formula & symmetry & case & method & result \\
\hline
sodium osmium ruthenium fluoride (Na2OsRuF12) & C2, no. 5 & - & PBEsol & density 3.965 g/cm³; mean distance to the nearest neighbour 1.929 Å; lattice constant a 11.28 Å; lattice constant b 9.044 Å; lattice constant c 5.234 Å; β of the conventional cell 117.5 ° \\
K2Pb2Ge2O7 & P-3 & - & r2SCAN & formation energy -1.8 eV/atom \\
lutetium aluminum silicide (LuAlSi) & Cmcm, no. 63 & (100) surface plane, 7.9 Å film & PBEsol & surface energy 1.5 J/m2 \\
ScZn2Ga2 intermetallic & I4/mmm, no. 139 & (100) surface plane, 7.8 Å film & HISS & work function 4.3 eV \\